Computed values

compound, space group, system, functional, result
HfTiAl2, P4/mmm, "Na substituting for Hf, 1 in 8", r²SCAN+SOC, density of states within about 0.4 eV of the Fermi level 0.734 states/eV per atom
Hf3VN, "Cmcm, no. 63", -, PBEsol, bulk modulus 162 GPa
ordered Ir3Sn0.25Ge0.75, "P-42m, no. 111", -, r²SCAN-L, density of states within about 0.4 eV of the Fermi level 0.666 states/eV per atom
Ti5Co4Cu, P4/mmm, "(110) surface, 8.3 Å film", PBEsol, work function 4.06 eV